Simulation summary

At the TASK level, Si on Hf's site near the interface of orthorhombic Hf0.5Zr0.5O2(100) on amorphous SiO2 (6.3 Å into the orthorhombic Hf0.5Zr0.5O2 from interface 1, at a site bonded to 7 O) (remark: one site in one model; shallow levels aren't counted) shows an equilibrium defect charge state for EF at the orthorhombic Hf0.5Zr0.5O2 VBM of 2 e and a stable charge state with the Fermi level at the CBM of orthorhombic Hf0.5Zr0.5O2 of -2 e.